Simulation summary

Calculations on S solute at the Σ7(321)[1̄11] STGB of fcc Ir (one solute per 0.83 nm² of boundary area) with RPBE (remark: the same calculation in r2SCAN missed its lab check) yield a segregation energy at the most stable site, relative to a substitutional site in bulk Ir (negative = favorable segregation) of -1.82 eV.
With r2SCAN, we obtain for Th at the coincidence interface of Ir(111) with Ti-terminated TiN(111) (substituting on the most open Ir site, one solute atom per 1.02 nm², matched at 16:13 surface cells, rotated by 13.9°, TiN strained by 0.8% and 0.8%) (remark: not checked against measurements; an idealized interface, with no sites tried inside the TiN) a segregation energy ΔE_seg from a bulk Ir substitutional site (negative if bound) of 1.13 eV.